Task: estimate the r2SCAN meta-GGA result for an O vacancy holding one H in amorphous In-Ga-Zn oxide (In:Ga:Zn = 4:2:3) (charge +1, with H bonded to Ga at 1.73 Å, In at 1.97 Å, and 2.65 Å from the nearest O) (remark: a learned potential made the glass; this method's wavenumbers just missed their lab check).
Answer: highest hydrogen mode frequency, harmonic 1491 cm-1 and net charge on H by Bader partitioning -0.50 e

Task: estimate the r2SCAN+rVV10//rev-vdW-DF2 result for CH3NCH2(ads) → CH2NCH2(ads) + H(ads) on Ni-terminated δ-Ni2Si(100) (axes b < a < c) (remark: not checked against measurements).
Answer: reaction energy for separately adsorbed reactants and products 0.32 eV

Q: What does r2SCAN meta-GGA give for substitutional S at the Al site of the Σ5 (310)[001] symmetric tilt grain boundary in CsCl-type IrAl (solute at the most compressed Al site of the GB, 1 atom per 0.85 nm²) (remark: not checked against measurements)?
A: The E_seg relative to a substitutional site in bulk IrAl (negative if bound) is -0.98 eV.

Task: estimate the r2SCAN+rVV10//rev-vdW-DF2 result for cleavage of chlorine from surface-bound SiCl2OCH3, with SiClOCH3 and Cl both staying adsorbed, on TaSi2(10-12) terminated by silicon (remark: not checked against measurements).
Answer: reaction energy for separately adsorbed reactants and products 0.05 eV

Task: estimate the rev-vdW-DF2//r2SCAN+rVV10 result for the ligand transfer O* + Hacac → O-H* + acac*, which hands acac to a top Sn atom (originally bonded to 5 O) on bare rutile SnO2(110) (1.29 nm² cell) (remark: not checked against measurements; sensitive to the slab's thickness).
Answer: ΔE_ads before reaction (negative if bound) -1.74 eV and E(product) − E(separated reactants) -2.56 eV

Q: What does r2SCAN ΔSCF give for an O atom (bonded to 3 Hf at 2.04 to 2.23 Å; 5.2 Å into the amorphous HfO2 from the electrode's outer plane) in a stack of pair of Ru(0001) electrodes separated by amorphous HfO2 (remark: atoms' shifts narrowly missed their lab check; one small model of the interface; the stack has a lower, rebuilt form; the shift's zero is unsure by a few tenths of an eV)?
A: The O 1s XPS chemical shift referenced to the average binding energy of amorphous HfO2 sites 3 to 5.5 Å from the metal is -0.29 eV.

Q: What does CCSD(T)//ωB97X-D3(BJ) give for the electron-induced heterolytic cleavage BFCl → BF⁺ + Cl⁻ in the gas phase (remark: not checked against measurements)?
A: The Eth (thermochemical, 0 K) is 10.29 eV.

Q: What does RPBE//rev-vdW-DF2 give for the reaction Ti(CH3NCH2)(N(CH3)2)2(Cp)* → Ti(N(CH3)2)2(Cp)* + CH3NCH2* on Al-terminated γ-TiAl(110) (remark: may include the slab's own magnetism; the program warned about an electronic state)?
A: The forward barrier Ea,fwd, referenced to the adsorbed reactant is 0.58 eV.

Task: estimate the transition-state theory on ωB97M-V//r2SCAN+rVV10 result for HfCl4 adsorbed on a full inhibitor layer of methanesulfonic acid (bound by MeSO3H + OH* → CH3SO3* + H2O; 3.4 per nm²), less one molecule per cell, on non-crystalline SiO2 with 4.1 surface OH groups per square nanometer (1.45 nm² supercell, gas pressure 10 Pa) (remark: not checked against measurements; one patch of a glass that a learned potential made; the slab has a lower form; with estimated vibrations).
Answer: common logarithm of the fraction of sites occupied by the intact molecule at equilibrium at 250 °C, disregarding reactions -0.4

Task: estimate the r2SCAN+rVV10 result for the pristine monoclinic HfO2(-111) slab after adding 6.9 HF per nm² as adsorbate (1.31 nm² slab cell) (remark: a rebuilt layer, which a real surface needn't reach; from a provisional projection).
Answer: baseline mean ICOHP per surviving Hf–O back bond, prior to modification, surface Hf that goes on to bond 1 added F -4.36 eV and average Hf-O back-bond ICOHP after surface modification (unbroken bonds, surface Hf with 1 added F) -4.36 eV

Task: estimate the transition-state theory on r2SCAN+rVV10 result for the reaction N-H* + N-AlCl2* → (N)2AlCl* + HCl (later ligand exchange; following N-H* + AlCl3 → N-AlCl2* + HCl; the grafted Al is bonded to one N and two NH2 of the surface) on AlN(10-10), with one NH2 on each top Al and one H on each top N (0.93 nm² cell) (remark: this method missed its lab check on barriers; may be largely strain; other bonds change too; the products lie above the transition state; the saddle may be that of another motion).
Answer: log₁₀ of the first-order rate constant for barrier crossing at 100 °C, in s⁻¹ -12.9, log₁₀ of the first-order rate constant for barrier crossing at 200 °C, in s⁻¹ -7.3, log₁₀ of the first-order rate constant for barrier crossing at 300 °C, in s⁻¹ -3.7 and log₁₀ of the first-order rate constant for barrier crossing at 400 °C, in s⁻¹ -1.2

Q: What does r2SCAN meta-GGA give for the O interstitial in pentatitanium trisilicide (Ti5Si3) [P63/mcm, hexagonal] (most stable position, O coordination: 6 Ti)?
A: The shortest O-Ti interatomic distance is 2.19 angstrom and the separation of the oxygen atom from the closest ideal O-neighboring titanium lattice site is 2.26 angstrom.

Q: What does CCSD(T)//ωB97X-D3(BJ) give for the gas-phase dissociative electron attachment e⁻ + InCl(NEtMe) → InCl + NEtMe⁻ (remark: not checked against measurements)?
A: The Eth (thermochemical, 0 K) is -0.12 eV.

Q: What does DFT (PBEsol) give for interstitial Al in LiAl [Fd-3m] (remark: not checked against measurements; its lowest form is Al on Li's site plus Li interstitial)?
A: The E_bind for Al on Li's site and Li interstitial (positive means attraction) is 0.13 eV.

Q: What does r2SCAN+rVV10 give for the band of the symmetric N-H stretch of weakly hydrogen-bonded NH2 bonded to Ga (6 modes per cell) on GaN(0001), with NH2 on three in four of the top Ga atoms and NH3 on the rest (1.0 nm² cell) (remark: the slab has an unscreened polarization field)?
A: The average length of the bonds undergoing the stretching vibration is 1.016 angstrom, the longitudinal interatomic force constant (Cartesian IFC) of the bond is 40.1 eV/Å² and the hydrogen-to-nitrogen distance in the hydrogen bond is 2.37 angstrom.

Task: estimate the B3LYP-D4/C-PCM result for the second transition state in the aqueous cleavage of the Si-O bond of Si(NHSiH3)2(OH)-OSiH3 (a cluster model of silicon oxynitride) by OH⁻ (3 further explicit waters, etchant at 1 mol/L, associative path; at this point: Si-O breaks).
Answer: Si(central)–O(leaving) bond length 2.452 angstrom and magnitude of the imaginary frequency ν‡ 105 cm-1

Q: What does r2SCAN meta-GGA give for the antiphase boundary with (112) as its boundary plane in ruthenium monoaluminide (RuAl) [Pm-3m, cubic] (displacement vector 1/2[11-1], after lateral displacement from the ideal structure) (remark: rough)?
A: The normal displacement across the fault (positive for expansion) is 0.10 angstrom.

Task: estimate the ωB97M-V//ωB97X-D3(BJ) result for anion dissociation (GeF2Cl⁻ → GeF2⁻ + Cl, gas phase) (remark: not checked against measurements).
Answer: dissociation energy (T = 0 K) 4.70 eV

Task: estimate the r2SCAN molecular dynamics result for the recoil ejection of H from the surface of initially bare Cu(111), then modified (added H: 4.6 per nm²) (kick along the outward normal to the H atom, which has 3 H-Cu bonds to the surface and is outermost, 0.66 nm² cell at 0 K) (remark: not checked against measurements).
Answer: outward kinetic energy of escaped hydrogen (estimated, 2.782 eV recoil) 0.07 eV and outward kinetic energy of escaped hydrogen (estimated, 4.083 eV recoil) 1.37 eV

Q: What does RPBE//rev-vdW-DF2 give for the reaction Ti(N(CH3)2)2(NH2)Cl* → Ti(N(CH3)2)2(HCl)(NH)* on N/Ti-terminated TiN(100) (remark: this method puts whole depositions too far uphill)?
A: The reaction energy for separately adsorbed reactants and products is 2.13 eV.

Task: estimate the DD-PBE0 on HSE06 geometries result for a F–C defect pair (F_i–C_Si) in elemental silicon (Si) (Q = 0, S = 1/2, point group ~Cs) (remark: this charge is never the stable one; probably depends on the cell's size).
Answer: total carbon spin population 0.03 electrons, total fluorine spin population 0.02 electrons and total silicon spin population 0.95 electrons

Q: What does transition-state theory on rev-vdW-DF2//r2SCAN+rVV10 give for the reaction N-H* + Si2Cl6 → N-Si(SiCl3)Cl2* + HCl on a-Si3N4 surface bearing 4.3 NH2 groups and 4.3 NH groups per nm² (1.16 nm² supercell, gas pressure 10 Pa) (remark: this method missed its lab check on sticking probabilities; includes a surface proton's move; its edge-sharing tetrahedra may be unusually reactive; one patch of a glass that a learned potential made; the adsorbed by-product has given its proton to another atom; the slab has a lower form)?
A: The base-10 logarithm of the per-site net rate in s⁻¹ at 150 °C, assuming no competing reactions is 2.7, the base-10 logarithm of the per-site net rate in s⁻¹ at 250 °C, assuming no competing reactions is 1.7, the base-10 logarithm of the per-site net rate in s⁻¹ at 350 °C, assuming no competing reactions is 1.0 and the base-10 logarithm of the per-site net rate in s⁻¹ at 450 °C, assuming no competing reactions is 0.5.

Q: What does r2SCAN meta-GGA give for a Si dangling bond (backed by two N and one O) near the interface of Si2N2O on Si(001) (3.5 Å into the amorphous Si2N2O from interface 1, total charge 0, reaction: Si• + HCl → Si-Cl + H) (remark: one path at one site in one model; an end point may not be fully relaxed; the products have a lower arrangement; not checked against measurements)?
A: The FS energy referenced to the separated reactants, neutral dangling bond and gas-phase HCl is 1.11 eV.

Task: estimate the optB88-vdW//rev-vdW-DF2 result for AlFI2* dissociation to AlFI* + I* on the NiAl(110) surface exposing both Al and Ni (remark: the same calculation in rev-vdW-DF2 missed its lab check; a bond is so stretched that an adsorbate may be little more than its pieces).
Answer: forward barrier Ea,fwd, referenced to the adsorbed reactant 0.10 eV